Calculated properties

formula, symmetry, case, theory, remark, result
Hf5CN4 (100) surface, No. 12, 9.2 Å thick film, DFT-HSE06, -, WF 4.04 eV
BaScP2O8, P-3m1, "neutral P vacancy, 36-atom cell, from the pure elements", MACE-MPA-0 (machine-learned potential), -, formation energy E_f 12.72 eV
Ti-Zn-Ga compound Ti12ZnGa3, No. 123, "neutral antisite zinc on the titanium sublattice (Zn_Ti) (site 2 of 5), 32-site supercell", vdW-DF-cx, -, "near-Fermi-level density of states (DOS, window half-width ≈ 0.4 eV) 1.096 states/eV per atom"
lithium scandium niobium nitride (LiSc2NbN4), No. 42, "bismuth atom occupying a scandium lattice site (Bi_Sc), 1 out of 8", DFT-HSE06, -, calculated width of the largest electronic gap close to E_F 1.801 eV; calculated E_LUMO − E_HOMO 1.801 eV
ordered InAs0.2Sb0.8 (010) surface, No. 8, 6.8 Å thick film, DFT-HSE06, -, ionisation energy 5.00 eV
A15 V3Pt, -, "gallium atom occupying a platinum lattice site (Ga_Pt), 1 out of 8", DFT-HSE06, -, ΔE_sub 0.48 eV
NbCo2, Fd-3m, "Ru substituting for Nb, 1 in 8", DFT-PBEsol, -, ΔE_sub 0.30 eV
Sc2BiSbTe6, No. 8, "two-dimensional (2D) nanosheet, 2L", HSEsol, doubtful, ionisation energy 5.51 eV
C14 Be2W, No. 194, "neutral antisite beryllium on the tungsten sublattice (Be_W), 36-site supercell", DFT-PBEsol, -, "near-Fermi-level density of states (DOS, window half-width ≈ 0.4 eV) 0.272 states/eV per atom"
chalcopyrite ZnSnP2, I-42d, "Ti substituting for Zn, 1 in 8", DFT-r2SCAN, -, total magnetization of the cell 2 μ_B; maximum site-projected spin moment 1.247 μ_B
tantalum niobium tungsten silicide (TaNbWSi6), No. 42, "(010) slab, 8.0 Å thick film", DFT-r2SCAN, doubtful, "near-Fermi-level density of states (DOS, window half-width ≈ 0.2 eV) 0.450 states/eV per atom"
Rb2AgBiCl6 (rubidium silver bismuth chloride), No. 87, -, DFT-PBEsol, -, directionally averaged hole effective mass (harmonic mean) 0.489 m₀
calcium copper arsenide (CaCuAs), No. 189, -, DFT-PBEsol, -, average volume per atom 18.2 Å3/atom
Rb2ZrCl4Br2, C2/m, "(010) surface, 10.9 Å film", DFT-PBEsol, -, electron affinity χ 3.73 eV
Mg2NiO3, P-3m1, "(11-20) surface, 6.0 Å film", DFT-r2SCAN, -, γ_surf 2.32 J m-2
Ca-Pd-Pt-Au compound CaPdPtAu4, No. 119, -, DFT-PBEsol, -, "near-Fermi-level density of states (DOS, window half-width ≈ 0.4 eV) 0.417 states/eV per atom; G_VRH 42.05 GPa; E_VRH 115.1 GPa; highest zone-center phonon frequency of the computed cell 215.7 cm⁻¹; ΔH_mix relative to CaPd2Au4 (I4/mmm) and CaPt2Au4 (I4/mmm) -1.080 meV/atom; ν_VRH 0.369"
K2MgGeS4 (100) surface, No. 5, 3.5 Å thick film, DFT-HSE06, -, electron affinity χ 2.96 eV
ordered Ge0.5Si5.5C, No. 8, -, GFN1-xTB (tight binding), -, "near-Fermi-level density of states (DOS, window half-width ≈ 0.4 eV) 0.091 states/eV per atom"
YRu2, P63/mmc, "(10-10) surface, 9.0 Å film", MS1, -, WF 3.01 eV
barium scandium iron oxide (Ba3ScFe2O9), No. 164, "neutral vacant oxygen site (Va_O) (next to 1 Fe), 30-site supercell", DFT-PBEsol, -, "near-Fermi-level density of states (DOS, window half-width ≈ 0.4 eV) 0.286 states/eV per atom; near-E_F spin polarization -37.10 %; total magnetization of the cell 13.38 μ_B; maximum site-projected spin moment 2.966 μ_B"
ordered AlP0.6As0.4 (100) surface, No. 5, 13.2 Å thick film, DFT (LDA), -, ionisation energy 5.27 eV
ruthenium silver bismuth oxide (RuAgBi2O6), No. 146, "neutral copper interstitial (Cu_i), relative to the pure elements, supercell of 30 atoms", PET-OMat-S (machine-learned potential), -, formation energy E_f 0.88 eV
hexagonal-diamond Ge, P63/mmc, "Li substituting for Ge, 2.08% Li", DFT-r2SCAN, -, calculated E_LUMO − E_HOMO 0.000 eV
hafnium arsenide (HfAs), No. 160, "tantalum atom occupying a hafnium lattice site (Ta_Hf) (site 2 of 2), 1 out of 14", optB86b-vdW, doubtful: it includes the strain energy of another functional's geometry, ΔE_sub 1.58 eV